Calculations on the reaction O-Hf(NMe2)3* + H2O → O-Hf(NMe2)2(OH)* + HNMe2 (co-reactant's ligand exchange; following O-H* + Hf(NMe2)4 → O-Hf(NMe2)3* + HNMe2; the grafted Hf is bonded to one O and one OH of the surface) on a-Ta2O5 with 4.7 OH/nm² (1.27 nm² cell) with r²SCAN+rVV10 (remark: not checked against measurements; one patch of a glass that a learned potential made; the starting surface has a lower form) yield a ΔE_ads before reaction (negative if bound) of -0.79 eV.

With ωB97X-D3(BJ), we obtain for gaseous TaCl3F2 a net dipole moment of 0.01 D.

With B2GP-PLYP-D3(BJ)//ωB97X-D3(BJ), we obtain for the gas-phase ion-pair formation e⁻ + SbH2(OSiMe3) → SbH(OSiMe3)⁺ + H⁻ + e⁻ (remark: not checked against measurements) a thermodynamic threshold energy at 0 K of 9.58 eV.

Calculations on a single Si vacancy in the near-interface region of HfO2 on (001)-oriented Si (4.6 Å into the Si from interface 2, the lower (001) face of Si against HfO2, at a site bonded to 4 Si) with hybrid DFT (HSE06) (remark: one site in one model; one charge is only metastable; this method missed its lab check) yield a +2/+1 trap level above the silicon valence band edge of -0.14 eV, an E_CBM(Si) − ε(+2/+1) of 1.26 eV, a (+2/+1) charge transition level above the a-HfO2 VBM of 2.68 eV, an E_CBM(a-HfO2) − ε(+2/+1) of 2.88 eV, a +2/0 trap level above the silicon valence band edge of -0.14 eV and an E_CBM(Si) − ε(+2/0) of 1.26 eV.

With PBEsol on r²SCAN geometries, we obtain for Fe migration by the vacancy mechanism in HfC (space group Fm-3m) (on Hf's site, paired with a vacancy of Hf) (remark: not checked against measurements) an Eb(solute–vacancy), with Eb > 0 for attraction of 1.27 eV.

Calculations on the initial intermediate in aqueous-phase Al–As bond breaking by H3PO4 in the Al(OH)2(H2O)–AsH2 cluster model of AlAs (3 further explicit waters, etchant at 1 mol/L, a path on which the metal first binds the new group; at this point: with the bond whole and a new group other than water on the metal) with ωB97M-V/SMD//B3LYP-D4 yield an Al-As Wiberg bond order (bond to the leaving group) of 0.77, an IAO atomic charge at the Al centre of 1.25 e and a q_IAO(leaving As) of -0.33 e.

With r²SCAN molecular dynamics, we obtain for a recoiling S atom in WS2 (2H polytype, bonded to 3 W, 168-atom cell at 0 K, at r2SCAN+rVV10's lattice, kicked about 3° off [11-20], 47° from pointing at a bonded neighbour, on a line that passes 0.2 Å from the S atom 3.2 Å ahead, one trajectory after a recoil of 24.8 eV) a final number of sulfur vacancies (V_S) of 1, a final number of tungsten vacancies (V_W) of 0.00, a number of surviving interstitials, off-site atoms and antisites of 1, a number of atoms that replaced another atom of the same element of 1 and a final displacement of the primary knock-on atom of 3.1 angstrom.

Calculations on the reaction La-O + HCl → La-Cl + H-O of one molecule with one La-O bond in a-La2Si2O7 (at one 2.64 Å bond picked as typical, with the attacked La bonded to 8 O, and the leaving O to 1 Si and 3 La at angles of 94°, 98° and 113° to the bond) with r²SCAN on r²SCAN+rVV10 geometries (remark: the same calculation in r2SCAN+rVV10 missed its lab check on reaction energies; a learned potential made the glass; other bonds change too; the search is unsure in glasses with a metal; the molecule falls apart with no barrier; the attacked bond doesn't fully break) yield an energy of reaction from the separated gas molecule and glass, negative when energetically favored of -0.06 eV.

With PW6B95-D3(BJ)//ωB97X-D3(BJ), we obtain for the exit-channel complex of the gas-phase Mo(CH3)3Cl2 + Al(CH3)3 → Mo(CH3)4Cl + Al(CH3)2Cl ligand exchange (doublet) (remark: not checked against measurements) a 298 K enthalpy referenced to the isolated reactants of -97.8 kJ/mol.

With CCSD(T)//ωB97X-D3(BJ), we obtain for the gas-phase oxidative addition IrCl3 + SiH2Cl2 → IrH(SiHCl2)Cl3 (remark: the same calculation in ωB97M-V missed its lab check on activation energies; strong spin-orbit coupling is left out; its basis overbinds saddles with such heavy atoms, so the barrier is probably too low) an enthalpy of the transition state at 298 K relative to the separated reactants for step 1 of 2 on the triplet pathway of -24.2 kJ/mol.

Calculations on an O atom (bonded to 1 In and 2 Ga; to 2 Ga without the defect; 3.53 Å from the defect) at an O vacancy (charge +2; the missing O was bonded to 1 In and 2 Ga; nearest metals Ga at 2.5 Å, In at 2.7 Å, In at 3.4 Å, Ga at 3.6 Å and Ga at 3.7 Å) in amorphous In-Ga-O with In:Ga = 1:5 with DFT (r2SCAN) (remark: such values missed their lab check; a learned potential made the glass; includes a lasting rearrangement of the glass) yield a ¹⁷O quadrupolar coupling constant C_Q of 5.08 MHz and a quadrupole asymmetry parameter η of 0.60.

With HSE06 on r²SCAN geometries, we obtain for an O atom (bonded to 4 Zn; 2.99 Å from the defect) at an O vacancy with one H 4.2 Å away (charge -1; as H on metal; the missing O was bonded to 4 Zn; the metals nearest to the vacant site are Zn at 1.5 Å, Zn at 1.7 Å, In at 2.1 Å, Zn at 2.7 Å and Zn at 3.3 Å) in amorphous In-Ga-Zn oxide (In:Ga:Zn = 1:1:4) (remark: such values missed their lab check; a learned potential made the glass; it may ionize in a larger cell; metals trap two of the electrons, and in HSE06 such forms are almost never as stable as charge +1) a ¹⁷O quadrupolar coupling constant C_Q of -2.24 MHz.